Simulation summary

| crystal | symmetry | case | theory | maximum S²σ/τ at 300 K [×10¹⁰ W/(m K² s)] | maximum S²σ/τ at 600 K [×10¹⁰ W/(m K² s)] | maximum S²σ/τ at 900 K [×10¹⁰ W/(m K² s)] |
|---|---|---|---|---|---|---|
| Ga3AlN4 | Pm | holes | HSE06 + spin-orbit coupling | 13 | 39 | 65 |
| orthorhombic Ag2CdSiTe2Se2 | Fmm2, No. 42 | electron carriers | HSE06 + spin-orbit coupling | 2.0 | 7.6 | 16 |